## Ag10 S11 Si3 (#2), interstitial hydrogen atom (H_i)
HSE06 results
transition level above valence band (+1/-1): 1.28 eV
transition level below conduction band (+1/-1): 0.73 eV

## Bi2 O7 Sr2 (#74), interstitial bismuth (Bi_i)
r2SCAN with HSE06 band edges results
remark: further charges may be stable
transition level above valence band (+5/+4): 0.83 eV
transition level below conduction band (+5/+4): 0.84 eV
transition level above valence band (+4/+3): 1.00 eV
transition level below conduction band (+4/+3): 0.67 eV
transition level above valence band (+3/+2): 1.20 eV
transition level below conduction band (+3/+2): 0.47 eV

## ScAl7N8 (Cm), Al on N's site, site 4b at 0.03 0.26 0.18
r2SCAN with HSE06 band edges results
remark: further charges may be stable
transition level above valence band (+1/0): 3.53 eV
transition level below conduction band (+1/0): 1.81 eV
transition level above valence band (0/-1): 5.14 eV
transition level below conduction band (0/-1): 0.21 eV

## rock-salt PbTe (Fm-3m), interstitial H
r2SCAN+rVV10 with HSE06 band edges results
transition level above valence band (+1/-1): 0.75 eV
transition level below conduction band (+1/-1): 0.40 eV